First-principles data

Ge3Si (space group I-42d) was studied in HISS, where its theoretical band-gap energy equals 1.31 eV.

SnAl2O4 (space group Ama2) was studied in DD-PBE0, where its theoretical widest DOS gap near the Fermi level E_F equals 5.672 eV and its theoretical E_gap (HOMO-LUMO) equals 5.672 eV.

LiMgBN2(1 0 0) (space group I-4m2) (7.6-Å-thick slab) was studied in DFT (PBEsol), where its ionization energy equals 4.83 eV.

Within r2SCAN meta-GGA, Ge-site Cd in orthorhombic magnesium germanium nitride (space group Pna21) (sublattice concentration 1/8) is found to have a total spin magnetic moment of the cell of 2 Bohr magnetons and a maximum spin magnetic moment on a single atom of 0.399 Bohr magnetons.

The (0001) surface of TiZn6 (space group R-3m) (6.9 Å film) was studied in BEEF-vdW (remark: doubtful: it includes the strain energy of another functional's geometry), where its surface energy γ equals 1.07 J/m2.

Within r2SCAN meta-GGA, a neutral Zr interstitial in ZrPd5As (space group P4/mmm) (28 atoms per supercell) is found to have a DOS within ~0.4 eV of E_F of 0.461 states/eV per atom.

Within r²SCAN+SOC, ScHfIr2 (space group Immm) is found to have a DOS within ~0.4 eV of E_F of 0.477 states/eV per atom.

Pd6Au5Al(0 0 1) (space group Immm) (6.2-Å-thick slab) was studied in r2SCAN meta-GGA, where its average nearest-neighbor distance equals 2.628 Å, its slab thickness between the outermost nuclei equals 4.692 Å and its closest atom–atom distance equals 2.518 Å.